Task: estimate the vdW-DF-cx result for the InBiTe2(11-20) surface (space group R-3m, No. 166) (9.0 Å film) (remark: doubtful: it includes the strain energy of another functional's geometry).
Answer: surface energy 0.45 J/m^2

Q: What does DFT (PBEsol) give for a slab cut parallel to the (100) plane of Ta4Rh5 (about 8 Å thick ({110} on the underlying cubic axes))?
A: The work function Φ is 4.30 eV.